1. MgPtAu in Cmmm, (311) surface: DFT-r2SCAN vacuum work function 4.64 eV
2. RaYPt2 in Pmmn, (001) surface: DFT-r2SCAN vacuum work function 1.78 eV